First-principles data

Calculations on ZnZrO3 (space group #62) with GGA-PBEsol (remark: without LO-TO splitting) yield a highest phonon wavenumber at q = 0 (without LO–TO splitting) of 717 cm⁻¹.